monoclinic Mo2MnV2Co (#12) was studied in PET-OMat-S (machine-learned potential), where its cell volume per atom equals 13.2 Å^3/atom.
a tetragonal TiPt8(100) slab (#139) (16.6 Å thick film) was studied in DFT (r2SCAN), where its density of states N(E) averaged over approximately EF ± 0.2 eV equals 0.983 states/eV per atom.
A neutral O interstitial in Ta2W3Mo3 (Pmm2) (32-atom cell) was studied in DFT (r2SCAN), where its density of states N(E) averaged over approximately EF ± 0.4 eV equals 0.455 states/eV per atom.
Within DFT (r2SCAN), a neutral Sc vacancy (VSc) (next to 2 C and 1 O) in rhombohedral Sc8C3O (#166) (supercell size: 48 atoms) is found to have a density of states N(E) averaged over approximately EF ± 0.4 eV of 0.603 states/eV per atom.
a monoclinic WIrRh(010) slab (#11) (10.8 Å thick film) was studied in HISS, where its density of states N(E) averaged over approximately EF ± 0.2 eV equals 0.582 states/eV per atom.
A neutral Si vacancy (VSi) (site 3 of 8) in monoclinic Si2CGe (#8) (pure-element reservoirs, 48-atom supercell) was studied in DFT-PBEsol, where its formation enthalpy equals -2.62 eV.
Fe substituting for Ni in Zr2NiGe2 (C2/m) (1 in 6) was studied in DFT (r2SCAN), where its density of states N(E) averaged over approximately EF ± 0.4 eV equals 0.505 states/eV per atom.
Within r²SCAN+rVV10, Fe at the Mg position (FeMg) in triclinic MgAuF5 (#2) (1 out of 4) (remark: doubtful) is found to have a calculated largest eigenvalue gap in the neighborhood of the Fermi level of 0.866 eV.
cubic ScTaCr4 (#216) was studied in mBEEF, where its density of states N(E) averaged over approximately EF ± 0.4 eV equals 0.657 states/eV per atom.
Zn substituting for In (next to 1 As and 3 Sb) in InAl2As2Sb (P3m1) (1 in 8) was studied in DFT (r2SCAN), where its substitutional energy equals -0.49 eV.
monoclinic LiScI4 (#12) was studied in HSE06+D3, where its calculated bandgap energy equals 2.61 eV.
Within DFT (r2SCAN), tetragonal Na3TaS4 (#121) is found to have a hole effective mass mh* harmonically averaged over directions of 3.628 m_0.
S at the Cl position (SCl) in trigonal CsMgTlCl6 (#149) (1 out of 18) was studied in DFT-PBEsol, where its M_tot per cell equals 1 Bohr magnetons and its largest atomic spin magnetic moment equals 0.671 Bohr magnetons.
Within DFT (r2SCAN), Cs3RbF8 (Immm) is found to have a density of states N(E) averaged over approximately EF ± 0.4 eV of 0.645 states/eV per atom, an isotropic shear modulus μ (Hill approximation) of 13.24 GPa, an isotropic Young's modulus in the Voigt–Reuss–Hill (VRH) scheme of 33.09 GPa, an E_mix (ref. CsF2 and RbF2, both I4/mmm) of 4.202 meV/atom, a Poisson's ratio (Voigt–Reuss–Hill average) of 0.250 and an isotropic aggregate VP of 3.043 km s⁻¹.
Within DFT-PBEsol, FrK2NbO4 (I-42m) is found to have a c33 of 33.07 GPa, a c44 of 10.73 GPa, a Poisson's ratio (Voigt–Reuss–Hill average) of 0.352, an isotropic aggregate VP of 3.234 km s⁻¹, a transverse sound velocity vt of the polycrystalline aggregate of 1.546 km s⁻¹ and a Debye temperature from elastic constants of 186.1 K.
Within WC, rhombohedral K3YCl6 (#148) is found to have a cell volume per atom of 31.9 Å^3/atom.